Computed values

Crystal	Space group	Method	Zr 4d PDOS per atom integrated over occupied states	Zirconium 4d band centre (filled states only, Fermi level at zero) [eV]	Pt 5d PDOS per atom integrated over occupied states	Platinum 5d band centre (filled states only, Fermi level at zero) [eV]	Ge 4s PDOS per atom integrated over occupied states	Germanium 4s band centre (filled states only, Fermi level at zero) [eV]
Ca2ZrPt3Ge4	P-4m2, tetragonal	r2SCAN	3.1	-2.13	9.0	-3.79	1.5	-8.78